Relaxed structures from a DFT study of these cases:
- an O vacancy with added F near the interface of SiO2 on the polar faces of 4H-SiC
- an O vacancy near the interface of SiO2 on the polar faces of 4H-SiC

They can include metastable forms and reference structures, such as a clean host or a free molecule. Learned potentials proposed many of the starting structures, and made any amorphous part.

A periodic cell (C91FH8O62Si120, net moment 1 μB), relaxed in r2SCAN:
282
Lattice="11.0972 0 0 -0.4268 11.089 0 -0.8096 0.6209 25.9901" pbc="T T T"
C 4.054 4.636 0.502
C 4.922 1.637 0.642
C 3.167 7.626 0.625
C 7.957 1.039 0.727
C 0.966 5.302 0.721
C 6.152 6.861 0.693
C 8.269 9.025 0.69
C 10.845 0.109 0.757
C 1.88 2.381 0.753
C 10.008 3.051 0.779
C 7.028 3.888 0.769
C 9.175 6.064 0.816
C 0.177 8.287 0.797
C 5.299 9.816 0.776
C 2.312 10.558 0.751
Si 3.619 2.899 1.231
Si 2.748 5.854 1.166
Si 6.591 2.173 1.337
Si 5.733 5.128 1.287
Si 7.847 7.32 1.346
Si 4.874 8.084 1.328
Si 1.89 8.817 1.337
Si 7.029 10.319 1.264
Si 1.454 0.659 1.372
Si 0.601 3.578 1.376
Si 8.732 4.315 1.386
Si -0.231 6.584 1.431
Si 9.977 9.497 1.369
Si 4.028 11.042 1.354
Si 9.628 1.363 1.487
C 2.747 5.841 3.12
C 6.591 2.147 3.226
C 3.616 2.896 3.157
C 5.726 5.108 3.188
C 7.872 7.317 3.228
C 4.876 8.069 3.211
C 1.902 8.802 3.225
C 7.031 10.308 3.184
C 4.032 11.033 3.233
C 1.466 0.665 3.252
C 9.599 1.385 3.322
C 0.616 3.606 3.255
C 8.732 4.352 3.258
C -0.224 6.569 3.283
C 9.996 9.517 3.251
Si 3.182 1.175 3.85
Si 5.307 3.383 3.835
Si 2.338 4.123 3.816
Si 7.435 5.591 3.848
Si 4.446 6.338 3.817
Si 1.494 7.069 3.846
Si 6.589 8.568 3.831
Si 6.168 0.426 3.853
Si 0.208 1.892 3.913
Si 8.296 2.628 3.883
Si 10.443 4.84 3.886
Si 9.579 7.801 3.882
Si 3.604 9.304 3.858
Si 0.616 10.023 3.873
Si 8.724 10.747 3.891
C 6.17 0.412 5.747
C 5.313 3.376 5.737
C 2.343 4.121 5.728
C 7.441 5.591 5.74
C 4.454 6.338 5.723
C 1.493 7.069 5.742
C 6.59 8.561 5.731
C 3.184 1.168 5.753
C 0.201 1.893 5.788
C 8.296 2.627 5.764
C 10.443 4.845 5.764
C 9.584 7.802 5.764
C 3.607 9.299 5.754
C 0.622 10.025 5.768
C 8.724 10.75 5.772
Si 1.482 0.664 6.398
Si 9.579 1.391 6.381
Si 6.585 2.133 6.373
Si 3.613 2.888 6.381
Si 0.64 3.624 6.377
Si 8.727 4.356 6.368
Si 5.729 5.106 6.357
Si 2.763 5.84 6.378
Si -0.216 6.574 6.368
Si 7.864 7.322 6.358
Si 4.885 8.062 6.367
Si 1.908 8.794 6.385
Si 10.011 9.527 6.393
Si 7.015 10.273 6.39
Si 4.037 11.022 6.385
C 8.733 4.353 8.245
C 5.729 5.107 8.241
C -0.21 6.577 8.244
C 7.864 7.326 8.234
C 1.482 0.666 8.288
C 9.58 1.387 8.253
C 6.583 2.123 8.256
C 3.616 2.882 8.282
C 0.646 3.624 8.255
C 2.762 5.838 8.277
C 4.889 8.059 8.263
C 1.91 8.793 8.276
C 10.015 9.53 8.277
C 7.017 10.275 8.282
C 4.037 11.016 8.282
Si 10.041 3.102 8.849
Si 6.995 3.854 8.837
Si 9.165 6.109 8.826
Si 7.877 0.914 8.911
Si 4.885 1.647 8.937
Si 1.912 2.397 8.922
Si 4.036 4.604 8.917
Si 1.056 5.342 8.91
Si 6.167 6.826 8.889
Si 3.191 7.561 8.917
Si 0.202 8.296 8.9
Si 8.301 9.039 8.898
Si 5.311 9.779 8.919
Si 2.335 10.518 8.915
Si -0.661 11.261 8.905
C 10.055 3.09 10.71
C 6.989 3.844 10.689
C 9.167 6.113 10.676
C 7.882 0.917 10.82
C 1.911 2.404 10.829
C 4.042 4.604 10.825
C 1.056 5.338 10.82
C 6.17 6.823 10.788
C 3.197 7.562 10.824
C 0.2 8.289 10.791
C 8.304 9.035 10.79
C 5.313 9.777 10.825
C 2.332 10.519 10.806
C -0.664 11.268 10.796
C 4.883 1.645 10.867
Si 8.736 4.349 11.107
Si 1.475 0.67 11.411
Si 9.59 1.42 11.45
Si 6.609 2.159 11.449
Si 5.775 5.086 11.398
Si -0.252 6.555 11.401
Si 7.888 7.292 11.392
Si 1.902 8.794 11.425
Si 10.02 9.536 11.397
Si 7.03 10.268 11.428
Si 3.604 2.896 11.501
Si 0.608 3.617 11.458
Si 2.769 5.838 11.46
Si 4.906 8.053 11.47
Si 4.028 10.992 11.484
C 8.743 4.333 12.832
C 1.48 0.671 13.267
C 5.82 5.07 13.282
C -0.278 6.527 13.305
C 7.908 7.261 13.289
C 1.885 8.792 13.302
C 10.026 9.55 13.267
C 7.038 10.261 13.305
C 9.588 1.445 13.426
C 6.624 2.169 13.382
C 0.569 3.62 13.412
C 2.788 5.853 13.366
C 4.926 8.044 13.418
C 4.031 10.976 13.415
C 3.586 2.915 13.462
Si 7.641 5.43 13.809
Si 6.2 0.408 13.94
Si 8.36 2.87 13.884
Si 10.201 4.786 13.859
Si 4.559 6.286 13.942
Si 1.427 7.067 13.906
Si 9.604 7.808 13.854
Si 0.624 10.041 13.895
Si 8.738 10.769 13.924
Si 3.165 1.144 13.964
Si 0.227 1.869 13.993
Si 5.349 3.4 13.973
Si 2.251 4.19 14.049
Si 6.672 8.518 13.966
Si 3.564 9.208 14.044
C 8.725 4.396 15.158
H 1.268 7.14 15.353
O 9.549 7.944 15.485
O 0.673 10.218 15.542
O 2.944 1.041 15.592
O 5.491 3.594 15.611
O 4.786 6.133 15.572
O 7.002 8.56 15.599
O 8.745 10.518 15.558
O 5.805 11.443 15.552
O 0.414 1.663 15.656
O 1.996 4.479 15.666
O 3.332 8.933 15.663
Si 8.499 9.01 16.133
Si 1.522 0.558 16.229
H 8.707 4.437 16.245
Si 5.168 4.878 16.549
H 10.284 1.771 17.042
Si 6.244 0.641 17.12
Si 2.391 5.123 17.111
O 2.43 6.744 17.121
Si 3.075 8.24 17.125
O 7.264 1.841 17.429
O 3.864 4.561 17.443
F 4.781 1.075 17.509
O 6.265 5.259 17.671
O 8.778 8.974 17.699
O 1.637 0.439 17.831
O 4.544 8.165 17.791
O 9.875 1.529 17.885
O 6.162 10.342 17.874
O 2.093 9.121 18.068
O 1.468 4.555 18.316
Si 8.512 2.187 18.407
O 8.683 3.803 18.552
Si 5.609 9.02 18.638
O 9.007 6.503 18.693
Si 8.426 8.001 18.935
Si 1.496 10.354 18.94
O 6.809 8.018 19.03
Si 5.877 5.124 19.277
O 2.975 2.655 19.488
O 5.48 3.578 19.532
Si 8.695 5.122 19.496
Si 1.812 3.752 19.692
H 4.831 6.049 19.704
O 0.09 10.055 19.677
O 8.147 1.483 19.812
O 4.896 9.517 19.988
O 5.084 1.105 20.063
O 7.23 5.347 20.141
Si 4.432 2.583 20.238
O 0.455 3.046 20.222
O 2.545 10.686 20.151
O 9.056 8.633 20.269
Si 4.109 10.771 20.601
O 9.764 4.92 20.683
Si -1.004 9.74 20.825
O 2.351 4.761 20.874
Si 8.661 1.204 21.305
Si -0.563 3.654 21.337
O 9.255 11.034 21.32
O 9.483 2.524 21.774
O 1.012 6.768 21.78
O -0.263 9.084 22.108
O 7.344 0.97 22.238
Si 1.604 5.318 22.201
O 4.512 10.754 22.172
O 0.375 4.275 22.53
Si 0.155 7.695 22.788
Si 5.613 11.546 23.073
O 9.932 6.838 23.22
O 2.512 5.558 23.52
O 5.218 1.58 23.863
O 8.83 4.465 24.094
O 1.108 7.955 24.077
O 4.064 3.707 24.209
O 9.78 2.039 24.322
O 5.072 5.986 24.308
O 3.926 8.176 24.263
O 6.672 8.24 24.272
O 2.4 10.125 24.333
O 8.691 10.388 24.324
O 6.136 10.633 24.285
O -0.007 11.223 24.332
O 2.605 1.586 24.362
Si 9.577 5.887 24.472
Si 3.661 5.187 24.606
Si 4.053 2.215 24.752
Si 5.314 7.51 24.815
Si 2.436 8.569 24.77
Si 7.304 9.669 24.826
Si 1.494 11.317 24.899
Si 9.629 11.626 24.884
Si 8.801 3.125 25.041
O 7.454 2.133 25.317
O -0.103 5.673 25.279
O 8.53 6.76 25.358
H 0.99 3.013 25.647
H 6.253 4.499 25.664
H -0.65 8.86 25.692
H 4.458 10.447 25.674

A periodic cell (C91FH8O62Si120, charge +1), relaxed in r2SCAN:
282
Lattice="11.0972 0 0 -0.4268 11.089 0 -0.8096 0.6209 25.9901" pbc="T T T"
C 4.06 4.637 0.504
C 4.929 1.637 0.646
C 3.171 7.625 0.623
C 7.96 1.04 0.731
C 0.972 5.302 0.724
C 6.157 6.863 0.697
C 8.274 9.029 0.693
C 10.85 0.112 0.757
C 1.885 2.382 0.754
C 10.013 3.053 0.779
C 7.032 3.89 0.772
C 9.182 6.067 0.81
C 0.182 8.289 0.796
C 5.303 9.817 0.777
C 2.317 10.559 0.751
Si 3.623 2.9 1.234
Si 2.753 5.854 1.169
Si 6.596 2.176 1.344
Si 5.739 5.13 1.293
Si 7.853 7.322 1.348
Si 4.877 8.086 1.33
Si 1.894 8.818 1.338
Si 7.032 10.322 1.268
Si 1.459 0.661 1.374
Si 0.605 3.579 1.38
Si 8.737 4.318 1.387
Si -0.226 6.585 1.431
Si 9.982 9.499 1.372
Si 4.032 11.043 1.358
Si 9.632 1.365 1.49
C 2.749 5.844 3.123
C 6.593 2.151 3.231
C 3.618 2.899 3.161
C 5.727 5.112 3.192
C 7.874 7.32 3.23
C 4.877 8.072 3.213
C 1.904 8.805 3.227
C 7.033 10.311 3.188
C 4.033 11.036 3.237
C 1.467 0.668 3.255
C 9.601 1.388 3.326
C 0.617 3.609 3.258
C 8.734 4.356 3.259
C -0.223 6.572 3.285
C 9.998 9.521 3.254
Si 5.308 3.387 3.839
Si 2.339 4.126 3.818
Si 4.447 6.341 3.821
Si 1.495 7.072 3.848
Si 6.59 8.571 3.833
Si 6.169 0.429 3.857
Si 3.183 1.178 3.853
Si 0.209 1.895 3.916
Si 8.297 2.632 3.886
Si 10.444 4.844 3.888
Si 7.437 5.594 3.851
Si 9.58 7.804 3.885
Si 3.605 9.306 3.861
Si 0.617 10.026 3.875
Si 8.725 10.751 3.894
C 5.311 3.381 5.742
C 2.341 4.125 5.733
C 7.44 5.596 5.745
C 4.452 6.343 5.727
C 1.491 7.074 5.746
C 6.588 8.565 5.735
C 6.168 0.417 5.752
C 3.182 1.173 5.758
C 0.199 1.897 5.792
C 8.295 2.632 5.769
C 10.441 4.85 5.769
C 9.582 7.808 5.769
C 3.605 9.304 5.758
C 0.619 10.029 5.772
C 8.722 10.755 5.777
Si 1.479 0.669 6.401
Si 9.577 1.396 6.384
Si 6.584 2.138 6.375
Si 3.611 2.893 6.383
Si 0.638 3.629 6.379
Si 8.726 4.361 6.372
Si 5.728 5.111 6.359
Si 2.76 5.844 6.38
Si -0.219 6.579 6.37
Si 7.863 7.328 6.362
Si 4.883 8.067 6.369
Si 1.905 8.798 6.387
Si 10.008 9.532 6.397
Si 7.013 10.278 6.393
Si 4.035 11.026 6.387
C 5.724 5.113 8.247
C 7.86 7.334 8.242
C 1.477 0.671 8.294
C 9.575 1.393 8.261
C 6.579 2.129 8.262
C 3.611 2.887 8.287
C 0.642 3.63 8.261
C 8.728 4.359 8.253
C 2.757 5.843 8.282
C -0.216 6.584 8.25
C 4.884 8.065 8.268
C 1.904 8.799 8.282
C 10.009 9.537 8.285
C 7.012 10.281 8.289
C 4.032 11.022 8.288
Si 6.99 3.86 8.84
Si 9.159 6.116 8.831
Si 7.872 0.919 8.915
Si 4.88 1.653 8.937
Si 1.907 2.402 8.924
Si 10.036 3.109 8.852
Si 4.031 4.61 8.918
Si 1.05 5.348 8.911
Si 6.162 6.833 8.89
Si 3.185 7.568 8.917
Si 0.195 8.303 8.904
Si 8.294 9.047 8.905
Si 5.306 9.785 8.921
Si 2.329 10.524 8.916
Si -0.666 11.268 8.91
C 10.047 3.098 10.718
C 6.981 3.851 10.696
C 9.157 6.122 10.684
C 7.875 0.924 10.832
C 1.904 2.41 10.837
C 4.034 4.611 10.831
C 1.047 5.345 10.826
C 6.162 6.831 10.795
C 3.188 7.569 10.828
C 0.189 8.298 10.8
C 8.293 9.046 10.806
C 5.306 9.785 10.832
C 2.323 10.525 10.811
C -0.67 11.276 10.808
C 4.877 1.651 10.873
Si 8.729 4.357 11.111
Si 1.469 0.677 11.417
Si 6.602 2.166 11.45
Si 5.767 5.094 11.397
Si -0.262 6.564 11.404
Si 7.878 7.301 11.397
Si 1.892 8.8 11.425
Si 10.01 9.545 11.405
Si 7.017 10.28 11.44
Si 9.584 1.428 11.454
Si 3.597 2.902 11.499
Si 0.6 3.624 11.458
Si 2.759 5.845 11.457
Si 4.896 8.061 11.466
Si 4.017 10.999 11.478
C 8.734 4.342 12.838
C 1.474 0.678 13.283
C 5.81 5.08 13.288
C -0.291 6.536 13.313
C 7.895 7.274 13.303
C 1.872 8.797 13.307
C 10.01 9.561 13.284
C 7.016 10.279 13.338
C 9.581 1.455 13.443
C 6.615 2.176 13.397
C 0.561 3.628 13.42
C 2.776 5.859 13.37
C 4.912 8.054 13.42
C 4.015 10.98 13.414
C 3.579 2.92 13.471
Si 7.632 5.44 13.813
Si 6.165 0.426 13.938
Si 8.355 2.881 13.89
Si 10.192 4.795 13.864
Si 4.543 6.298 13.929
Si 1.414 7.072 13.907
Si 9.591 7.816 13.863
Si 0.613 10.045 13.898
Si 8.725 10.783 13.938
Si 3.16 1.15 13.971
Si 0.222 1.878 13.999
Si 5.341 3.412 13.969
Si 2.244 4.193 14.043
Si 6.653 8.526 13.974
Si 3.549 9.212 14.039
C 8.715 4.406 15.165
H 1.257 7.145 15.355
O 9.532 7.954 15.501
O 6.05 0.429 15.589
O 2.969 1.031 15.618
O 5.496 3.609 15.618
O 4.765 6.159 15.57
O 6.972 8.581 15.618
O 0.669 10.215 15.553
O 8.709 10.535 15.582
O 0.431 1.668 15.67
O 2.008 4.462 15.672
O 3.322 8.944 15.669
Si 8.479 9.014 16.137
Si 1.529 0.55 16.227
H 8.699 4.451 16.251
Si 5.175 4.914 16.523
H 10.381 1.769 17.043
Si 6.328 0.679 17.107
Si 2.397 5.117 17.102
O 2.425 6.732 17.12
Si 3.055 8.23 17.112
O 7.385 1.816 17.399
O 3.883 4.554 17.441
F 4.871 1.553 17.663
O 6.274 5.286 17.653
O 8.721 8.99 17.714
O 1.668 0.426 17.835
O 4.521 8.143 17.791
O 9.981 1.526 17.893
O 5.948 10.425 17.951
O 2.086 9.101 18.08
O 1.495 4.551 18.326
Si 8.624 2.177 18.415
O 8.732 3.792 18.531
O 8.957 6.504 18.711
Si 5.529 9.004 18.681
Si 8.389 8.008 18.948
Si 1.457 10.322 18.941
O 6.77 8.054 19.049
Si 4.537 2.274 19.231
Si 5.903 5.064 19.245
O 2.991 2.596 19.316
O 5.537 3.47 19.391
Si 8.721 5.101 19.497
O 0.043 10.029 19.647
Si 1.853 3.719 19.673
H 4.82 5.904 19.742
O 8.19 1.454 19.788
O 4.801 9.447 20.039
O 5.045 1.035 20.064
O 7.235 5.241 20.137
O 0.513 2.994 20.209
O 2.491 10.686 20.165
O 9.021 8.621 20.286
O 9.816 4.887 20.653
Si 4.041 10.717 20.657
Si 10.085 9.705 20.835
O 2.435 4.655 20.88
Si 8.677 1.181 21.306
Si -0.517 3.618 21.322
O 9.263 11.006 21.336
O 9.511 2.502 21.742
O 1.05 6.705 21.744
O -0.226 9.028 22.07
O 7.335 0.962 22.2
Si 1.659 5.267 22.188
O 4.494 10.77 22.194
O 0.425 4.226 22.506
Si 0.196 7.64 22.763
Si 5.623 11.556 23.083
O 9.967 6.796 23.197
O 2.544 5.539 23.505
O 5.231 1.6 23.848
O 1.147 7.918 24.043
O 8.842 4.459 24.09
O 4.079 3.704 24.211
O 9.772 2.035 24.311
O 5.085 5.988 24.31
O 3.94 8.182 24.261
O 6.68 8.245 24.273
O 2.389 10.114 24.325
O 8.699 10.388 24.321
O 6.15 10.638 24.278
O -0.001 11.233 24.326
O 2.625 1.576 24.356
Si 9.591 5.88 24.473
Si 3.68 5.184 24.616
Si 4.064 2.215 24.761
Si 5.324 7.512 24.822
Si 2.447 8.561 24.767
Si 7.315 9.67 24.832
Si 1.499 11.315 24.901
Si 9.634 11.628 24.887
Si 8.804 3.124 25.044
O 7.455 2.135 25.319
O -0.09 5.673 25.281
O 8.544 6.762 25.349
H 0.994 3.015 25.649
H 6.256 4.5 25.668
H -0.648 8.862 25.691
H 4.459 10.448 25.675

A periodic cell (C91FH8O62Si120, charge -1), relaxed in r2SCAN:
282
Lattice="11.0972 0 0 -0.4268 11.089 0 -0.8096 0.6209 25.9901" pbc="T T T"
C 4.049 4.643 0.506
C 3.164 7.634 0.627
C 7.953 1.046 0.727
C 4.908 1.646 0.658
C 0.963 5.308 0.723
C 6.146 6.868 0.696
C 8.262 9.034 0.684
C 10.841 0.115 0.759
C 1.875 2.389 0.759
C 10.006 3.057 0.782
C 7.023 3.893 0.769
C 9.173 6.07 0.815
C 0.173 8.293 0.799
C 5.296 9.825 0.774
C 2.307 10.564 0.756
Si 3.614 2.907 1.235
Si 2.747 5.86 1.164
Si 6.581 2.178 1.334
Si 5.727 5.134 1.283
Si 7.842 7.328 1.339
Si 4.87 8.093 1.324
Si 1.887 8.823 1.337
Si 7.026 10.326 1.258
Si 1.45 0.665 1.372
Si 0.596 3.585 1.377
Si 8.728 4.319 1.383
Si -0.235 6.589 1.429
Si 9.97 9.503 1.364
Si 4.023 11.05 1.355
Si 9.624 1.369 1.486
C 2.743 5.846 3.123
C 6.588 2.152 3.227
C 3.61 2.903 3.164
C 5.722 5.113 3.189
C 7.869 7.322 3.226
C 4.872 8.075 3.212
C 1.898 8.807 3.228
C 7.028 10.313 3.184
C 4.027 11.037 3.237
C 1.462 0.67 3.255
C 9.596 1.39 3.324
C 0.612 3.612 3.258
C 8.728 4.357 3.257
C -0.227 6.573 3.284
C 9.992 9.522 3.25
Si 5.303 3.388 3.835
Si 2.334 4.129 3.818
Si 7.431 5.596 3.846
Si 4.443 6.343 3.816
Si 1.491 7.074 3.846
Si 6.586 8.573 3.829
Si 6.165 0.43 3.852
Si 3.178 1.18 3.851
Si 0.204 1.897 3.913
Si 8.291 2.633 3.882
Si 10.438 4.845 3.885
Si 9.575 7.805 3.88
Si 3.6 9.308 3.859
Si 0.612 10.027 3.872
Si 8.72 10.752 3.889
C 6.166 0.416 5.747
C 5.309 3.38 5.738
C 2.339 4.125 5.732
C 7.438 5.594 5.739
C 4.45 6.342 5.723
C 1.49 7.073 5.744
C 6.587 8.564 5.73
C 3.18 1.172 5.755
C 0.198 1.896 5.789
C 8.293 2.63 5.764
C 10.439 4.848 5.765
C 9.581 7.806 5.764
C 3.604 9.302 5.755
C 0.618 10.028 5.768
C 8.721 10.754 5.772
Si 1.479 0.667 6.399
Si 9.576 1.394 6.381
Si 6.582 2.136 6.373
Si 3.61 2.892 6.383
Si 0.636 3.628 6.378
Si 8.724 4.359 6.368
Si 5.726 5.11 6.357
Si 2.76 5.843 6.38
Si -0.22 6.577 6.368
Si 7.861 7.325 6.358
Si 4.882 8.065 6.367
Si 1.905 8.797 6.386
Si 10.008 9.53 6.393
Si 7.012 10.276 6.39
Si 4.034 11.025 6.386
C 8.73 4.355 8.244
C 5.726 5.109 8.241
C -0.213 6.579 8.244
C 7.861 7.328 8.233
C 1.479 0.668 8.289
C 9.576 1.389 8.252
C 6.58 2.125 8.256
C 3.613 2.884 8.282
C 0.643 3.626 8.256
C 2.759 5.84 8.278
C 4.886 8.061 8.263
C 1.907 8.795 8.277
C 10.012 9.532 8.276
C 7.014 10.276 8.282
C 4.034 11.019 8.283
Si 6.992 3.856 8.838
Si 9.162 6.111 8.827
Si 7.873 0.915 8.912
Si 4.882 1.649 8.94
Si 1.909 2.399 8.925
Si 10.039 3.104 8.85
Si 4.033 4.606 8.919
Si 1.053 5.344 8.912
Si 6.164 6.828 8.89
Si 3.189 7.563 8.919
Si 0.199 8.298 8.902
Si 8.298 9.041 8.899
Si 5.307 9.781 8.922
Si 2.333 10.52 8.918
Si -0.665 11.263 8.906
C 10.052 3.09 10.71
C 6.986 3.844 10.687
C 9.165 6.113 10.675
C 7.879 0.917 10.819
C 1.909 2.406 10.828
C 4.039 4.605 10.825
C 1.054 5.339 10.821
C 6.168 6.824 10.787
C 3.195 7.563 10.825
C 0.198 8.29 10.79
C 8.302 9.035 10.788
C 5.31 9.777 10.825
C 2.331 10.52 10.806
C -0.668 11.269 10.794
C 4.88 1.645 10.868
Si 8.734 4.349 11.108
Si 1.472 0.671 11.411
Si 5.773 5.086 11.399
Si -0.254 6.556 11.405
Si 7.885 7.292 11.393
Si 1.9 8.795 11.429
Si 10.017 9.536 11.398
Si 7.028 10.268 11.43
Si 9.587 1.42 11.453
Si 6.607 2.159 11.454
Si 3.602 2.898 11.507
Si 0.605 3.617 11.462
Si 2.767 5.839 11.466
Si 4.903 8.054 11.475
Si 4.026 10.993 11.492
C 8.741 4.332 12.831
C 1.476 0.671 13.261
C 5.819 5.069 13.275
C -0.281 6.526 13.305
C 7.906 7.26 13.286
C 1.882 8.791 13.302
C 10.023 9.549 13.263
C 7.037 10.26 13.301
C 9.584 1.444 13.424
C 6.622 2.167 13.382
C 0.567 3.62 13.41
C 2.787 5.853 13.369
C 4.923 8.044 13.415
C 4.029 10.975 13.421
C 3.583 2.916 13.461
Si 7.637 5.428 13.809
Si 8.356 2.869 13.886
Si 10.198 4.784 13.861
Si 4.562 6.285 13.949
Si 1.425 7.066 13.911
Si 9.6 7.808 13.855
Si 0.621 10.043 13.895
Si 8.734 10.766 13.926
Si 6.202 0.406 13.956
Si 3.159 1.144 13.965
Si 0.224 1.868 13.995
Si 5.349 3.401 13.977
Si 6.67 8.518 13.967
Si 2.247 4.19 14.061
Si 3.56 9.204 14.055
C 8.721 4.396 15.157
H 1.261 7.14 15.356
O 9.545 7.942 15.484
O 0.664 10.22 15.537
O 2.922 1.044 15.582
O 5.507 3.601 15.603
O 4.811 6.135 15.567
O 7.001 8.556 15.594
O 8.747 10.511 15.554
O 5.842 11.427 15.557
O 0.404 1.662 15.651
O 1.982 4.477 15.667
O 3.323 8.914 15.664
Si 8.494 9.008 16.14
Si 1.51 0.558 16.238
H 8.699 4.436 16.243
Si 5.189 4.881 16.561
Si 6.21 0.628 17.14
H 10.27 1.79 17.054
Si 2.391 5.101 17.13
O 2.415 6.729 17.116
Si 3.064 8.223 17.139
F 4.724 1.044 17.411
O 7.239 1.823 17.436
O 3.872 4.559 17.416
O 6.285 5.264 17.669
O 8.773 8.969 17.702
O 1.622 0.434 17.831
O 4.533 8.144 17.794
O 9.841 1.503 17.869
O 6.128 10.319 17.876
O 2.075 9.12 18.055
O 1.494 4.51 18.33
Si 8.488 2.185 18.404
O 8.696 3.799 18.51
O 9.015 6.503 18.684
Si 5.587 9 18.661
Si 8.419 7.991 18.94
O 6.807 8.012 19.032
Si 1.501 10.356 18.951
Si 5.897 5.019 19.287
O 5.547 3.478 19.446
O 3.089 2.661 19.532
Si 8.711 5.108 19.476
Si 1.91 3.7 19.709
H 4.859 5.958 19.717
O 0.084 10.056 19.676
O 8.157 1.497 19.821
O 5.136 1.053 19.923
O 4.87 9.467 20.012
O 7.258 5.32 20.136
O 0.525 3.011 20.241
O 2.546 10.664 20.152
O 9.056 8.631 20.269
Si 4.553 2.576 20.484
O 9.81 4.897 20.634
Si 4.133 10.804 20.554
Si 10.086 9.748 20.821
O 2.347 4.806 20.856
Si 8.668 1.226 21.312
Si -0.513 3.643 21.31
O 9.243 11.034 21.324
O 9.521 2.529 21.773
O 1.025 6.793 21.793
O -0.275 9.096 22.114
O 4.517 10.791 22.144
Si 1.615 5.329 22.184
O 7.368 1.014 22.271
O 0.379 4.297 22.525
Si 0.155 7.71 22.787
Si 5.6 11.583 23.047
O 9.935 6.847 23.224
O 2.508 5.565 23.525
O 5.228 1.524 23.982
O 8.829 4.472 24.102
O 1.096 7.976 24.09
O 4.086 3.712 24.243
O 6.14 10.613 24.23
O 9.791 2.047 24.329
O 5.071 5.992 24.317
O 3.924 8.185 24.269
O 6.682 8.226 24.287
O 2.408 10.139 24.344
O 8.698 10.387 24.333
O -0.008 11.218 24.34
O 2.582 1.609 24.382
Si 9.585 5.89 24.468
Si 3.66 5.191 24.597
Si 4.041 2.219 24.761
Si 5.311 7.516 24.814
Si 2.434 8.581 24.767
Si 7.297 9.677 24.807
Si 1.492 11.327 24.899
Si 9.627 11.63 24.882
Si 8.805 3.13 25.039
O 7.467 2.131 25.323
O -0.098 5.669 25.284
O 8.546 6.767 25.363
H 0.989 3.021 25.653
H 6.245 4.502 25.664
H -0.651 8.865 25.695
H 4.461 10.463 25.671
